First-principles data

Within r2SCAN+rVV10, Al_6 on unpassivated Ge(100) p(2×2) (buckled-dimer reconstruction) (adsorbed without reacting with the surface) (remark: this method missed its lab check; may include a change of the surface itself; an atom lies within the surface; a larger cell may hold a lower, longer shape; the flat form isn't level) is found to have an energy of the heaped or upright form less the flat-lying form of 0.68 eV.
Mn4/Cu(111) (adsorbed without reacting with the surface) was studied in DFT (PBEsol) (remark: the same calculation in r2SCAN+rVV10 missed its lab check), where its energy of the heaped or upright form less the flat-lying form equals 0.96 eV.
3-atom Cu cluster on Cl-covered Si(100)-(2×1), each dimer atom bearing one Cl (adsorbed without reacting with the surface) was studied in r2SCAN+rVV10 (remark: this method missed its lab check; an atom lies within the surface; rests on an intact structure that is metastable against reacting with the surface; the flat form isn't level), where its energy of the heaped or upright form less the flat-lying form equals 0.32 eV.
a cluster of 3 Ti atoms on a WSe2 monolayer (adsorbed without reacting with the surface) was studied in DFT (PBEsol) (remark: the same calculation in r2SCAN+rVV10 missed its lab check; rests on an intact structure that is metastable against reacting with the surface), where its energy of the heaped or upright form less the flat-lying form equals 2.52 eV.
Within RPBE, Pt5/Ru(0001) (adsorbed without reacting with the surface) (remark: the same calculation in r2SCAN+rVV10 missed its lab check; a larger cell may hold a lower, longer shape) is found to have an energy of the heaped or upright form less the flat-lying form of 1.04 eV.
Ag_5/F-TiN(111) (full F layer on the next N sites) (adsorbed without reacting with the surface) was studied in RPBE (remark: the same calculation in r2SCAN+rVV10 missed its lab check; a larger cell may hold a lower, longer shape; the program warned about an electronic state; an idealized termination), where its energy of the heaped or upright form less the flat-lying form equals 0.02 eV.
a 6-atom Rh cluster on monolayer MoS2 (unreacted with the surface) was studied in r2SCAN+rVV10 (remark: this method missed its lab check; the program warned about an electronic state; the flat form isn't level), where its energy of the heaped or upright form less the flat-lying form equals -0.44 eV.
a supported Au_6 cluster on bare TaC(100) (adsorbed without reacting with the surface) was studied in RPBE (remark: the same calculation in r2SCAN+rVV10 missed its lab check; a larger cell may hold a lower, longer shape), where its energy of the heaped or upright form less the flat-lying form equals 0.31 eV.
a supported Sb_4 cluster on bare GaN(10-10) (adsorbed without reacting with the surface) was studied in r2SCAN+rVV10 (remark: this method missed its lab check), where its energy of the heaped or upright form less the flat-lying form equals 0.90 eV.
Fe_4 cluster on the clean m-HfO2(-111) surface (adsorbed without reacting with the surface) was studied in HSE06+D3(BJ)//r2SCAN+rVV10 (remark: the same calculation in r2SCAN+rVV10 missed its lab check; the program warned about an electronic state), where its energy of the heaped or upright form less the flat-lying form equals 0.23 eV.
a 4-atom Sb cluster on monolayer WS2 (unreacted with the surface) was studied in DFT (PBEsol) (remark: the same calculation in r2SCAN+rVV10 missed its lab check; the flat form isn't level), where its energy of the heaped or upright form less the flat-lying form equals -1.93 eV.
a 2-atom W cluster on bare β-Si3N4(0001) (unreacted with the surface) was studied in HSE06+D3(BJ)//r2SCAN+rVV10 (remark: the same calculation in r2SCAN+rVV10 missed its lab check; an atom lies within the surface; rests on an intact structure that is metastable against reacting with the surface; the surface is metastable, as it has a lower form; the flat form isn't level), where its energy of the heaped or upright form less the flat-lying form equals 0.10 eV.
Within rev-vdW-DF2, a supported Rh_6 cluster on bare MgO(100) (adsorbed without reacting with the surface) (remark: the same calculation in r2SCAN+rVV10 missed its lab check; the program warned about an electronic state) is found to have an energy of the heaped or upright form less the flat-lying form of -2.36 eV.
Within DFT (PBEsol), Cu_2 on α-cristobalite SiO2(101) with 4.9 F/nm² (adsorbed without reacting with the surface) (remark: the same calculation in r2SCAN+rVV10 missed its lab check) is found to have an energy of the heaped or upright form less the flat-lying form of -0.13 eV.
a 3-atom Mo cluster on hydroxylated α-Al2O3(0001), with 15.3 bridging OH per nm² (adsorbed without reacting with the surface) was studied in DFT (PBEsol) (remark: the same calculation in r2SCAN+rVV10 missed its lab check; the flat form isn't level), where its energy of the heaped or upright form less the flat-lying form equals -0.03 eV.
a 6-atom Al cluster on θ-TaN(0001), with a full layer of NH in the places of the next N (unreacted with the surface) was studied in r2SCAN+rVV10 (remark: this method missed its lab check; a lower flat form between the capping groups may have been missed; the program warned about an electronic state; the slab's magnetism may be an artefact; the flat form may be barely stable, or a saddle; an idealized termination), where its energy of the heaped or upright form less the flat-lying form equals -7.27 eV.